First-principles data

crystal & system & method & remark & C_Q(¹⁷O) [MHz] \\
\hline
InGaZnO4 in a low-density amorphous state at 5.24 g/cm³ & O atom (bonded to 2 In and 2 Zn; 3.67 Å from the defect) at an O vacancy (charge 0; the missing O was bonded to 2 In and 2 Zn; nearest metals In at 1.7 Å, Zn at 1.9 Å, In at 2.1 Å, Zn at 2.1 Å and Ga at 3.4 Å) & HSE06 on r2SCAN geometries & such values missed their lab check; a learned potential made the glass; the sign means little, as η is near 1 & 2.67 \\